DFT results

| Compound | Symmetry | Case | Functional | Result |
|---|---|---|---|---|
| GaAl7As8 | C2/m, monoclinic | uniaxial strain ε = -0.75% along [100] | GGA-PBEsol | longest Al–neighbour distance in the first coordination sphere 2.973 Å; avg. transverse strain εT 0.203 % |
| Ga3AlN4 | Pm, monoclinic | -2.25% biaxial strain parallel to (001) | GGA-PBE | longest Al–neighbour distance in the first coordination sphere 1.899 Å; strain perpendicular to the (001) plane 1.409 % |
| InGaAl2Sb4 | Pm, monoclinic | uniaxial strain ε = -1.5% along [001] | GGA-PBEsol | longest Al–neighbour distance in the first coordination sphere 2.699 Å; avg. transverse strain εT 0.413 % |
| Co2AlBi | P2_1, monoclinic | uniaxial strain ε = -0.5% along [010] | GGA-PBE | longest Al–neighbour distance in the first coordination sphere 2.756 Å; avg. transverse strain εT 0.185 % |
| In2ScAlN4 | Pm, monoclinic | +3% biaxial strain parallel to (100) | GGA-PBEsol | longest Al–neighbour distance in the first coordination sphere 2.041 Å; strain perpendicular to the (100) plane -1.999 % |
| InAlN2 | Cm | -2.25% uniaxial strain along [010] | GGA-PBEsol | longest Al–neighbour distance in the first coordination sphere 1.960 Å; avg. transverse strain εT 0.612 % |
| SrLuAl4Ge4 | P2/m, monoclinic | +0.8% biaxial strain parallel to (001) | GGA-PBE | longest Al–neighbour distance in the first coordination sphere 2.630 Å; strain perpendicular to the (001) plane -0.574 % |
| Cu2InAlO4 | P2/m | -0.75% uniaxial strain along [010] | GGA-PBEsol | longest Al–neighbour distance in the first coordination sphere 1.973 Å; avg. transverse strain εT 0.161 % |
| Pt2Al9 | P21/c | +0.75% biaxial strain in the (001) plane | GGA-PBEsol | longest Al–neighbour distance in the first coordination sphere 3.190 Å; strain perpendicular to the (001) plane -0.587 % |
| Al4AsSb3 | Cm | +1.5% biaxial strain in the (010) plane | GGA-PBEsol | longest Al–neighbour distance in the first coordination sphere 2.728 Å; strain perpendicular to the (010) plane -0.915 % |
| Pb2AlNbO6 | Pmm2, orthorhombic | +1.5% biaxial strain parallel to (001) | DFT-LDA | longest Al–neighbour distance in the first coordination sphere 1.981 Å; strain perpendicular to the (001) plane -1.202 % |
| InGa2AlO6 | Cm, monoclinic | -1% biaxial strain parallel to (010) | GGA-PBE | longest Al–neighbour distance in the first coordination sphere 1.823 Å; strain perpendicular to the (010) plane 0.613 % |
| In4Al2B2Sb3As5 | Amm2 | - | r2SCAN meta-GGA | longest Al–neighbour distance in the first coordination sphere 2.619 Å |
| Sc3In3AlN7 | Cm, monoclinic | +2% biaxial strain parallel to (001) | r2SCAN meta-GGA | longest Al–neighbour distance in the first coordination sphere 2.254 Å; strain perpendicular to the (001) plane -0.991 % |
| In4AlGaAs2Sb4 | Cm, monoclinic | +1% biaxial strain parallel to (010) | GGA-PBEsol | longest Al–neighbour distance in the first coordination sphere 2.669 Å; strain perpendicular to the (010) plane -0.649 % |
| GaAl3Sb4 | Pmm2, orthorhombic | 2 GPa | GGA-PBEsol | longest Al–neighbour distance in the first coordination sphere 2.831 Å; relative volume change -5.852 % |
| MgGaAlO4 | Imma, orthorhombic | -1% biaxial strain parallel to (001) | GGA-PBE | longest Al–neighbour distance in the first coordination sphere 1.946 Å; strain perpendicular to the (001) plane 1.143 % |
| AlNbO4 | Pnc2 | -0.75% biaxial strain in the (100) plane | GGA-PBEsol | longest Al–neighbour distance in the first coordination sphere 1.990 Å; strain perpendicular to the (100) plane 0.502 % |
| Zn6GaAl3O12 | Cm | +2% biaxial strain in the (001) plane | r2SCAN meta-GGA | longest Al–neighbour distance in the first coordination sphere 2.062 Å; strain perpendicular to the (001) plane -2.175 % |
| W3Al | Immm, orthorhombic | uniaxial strain ε = +3.6% along [001] | GGA-PBE | longest Al–neighbour distance in the first coordination sphere 3.148 Å; avg. transverse strain εT -1.052 % |
| In2GaAlSb4 | Pmm2, orthorhombic | uniaxial strain ε = +1.5% along [010] | r2SCAN meta-GGA | longest Al–neighbour distance in the first coordination sphere 2.714 Å; avg. transverse strain εT -0.387 % |
| PtCu2Al3 | Fmm2, orthorhombic | 1.5 GPa | r2SCAN meta-GGA | longest Al–neighbour distance in the first coordination sphere 3.260 Å; relative volume change -1.060 % |
| InGaAl5As7 | Cm, monoclinic | uniaxial strain ε = +1% along [010] | GGA-PBE | longest Al–neighbour distance in the first coordination sphere 2.505 Å; avg. transverse strain εT -0.243 % |
| TiTaAl2 | Amm2, orthorhombic | - | GGA-PBEsol | longest Al–neighbour distance in the first coordination sphere 2.883 Å |